Computed values

Compound	Space group	Functional	Maximum principal long-wavelength index of refraction	Effective single-oscillator energy [eV]
Sc2SnTe4	Pnma	r2SCAN with the gap of HSE06, with independent particles	3.49	3.2
tetragonal AlTa2O6	P42/mnm, #136	r2SCAN with the gap of HSE06, with independent particles	2.80	3.2
orthorhombic K4ZnBi2	C2221, #20	r2SCAN+rVV10 with the gap of HSE06, with independent particles	3.14	2.7
monoclinic Ti3SnO8	P2, #3	r2SCAN with the gap of HSE06, with independent particles	2.33	7.1
cubic double perovskite lead scandium tantalate	-	r2SCAN with the gap of HSE06, with independent particles	2.42	7.0
orthorhombic Sr2Sn	Pnma, #62	r2SCAN with the gap of HSE06, with independent particles	3.73	2.1
trigonal BaAl2Ti2O8	P-3, #147	r2SCAN with the gap of HSE06, with independent particles	1.73	10.1
orthorhombic Sr2La2O5	Cmce, #64	r2SCAN with the gap of HSE06, with independent particles	2.01	9.5
orthorhombic Ca5In2Sb6	Pbam, #55	r2SCAN+rVV10 with the gap of HSE06, with independent particles	3.79	2.5
tetragonal Be2SnGeAs4	I-4, #82	r2SCAN with the gap of HSE06, with independent particles	3.31	4.1
tetragonal Ba5As3O	I4/mcm, #140	r2SCAN with the gap of HSE06, with independent particles	3.04	2.3
cubic pyrochlore yttrium pyrogermanate	-	r2SCAN with the gap of HSE06, with independent particles	1.95	11.0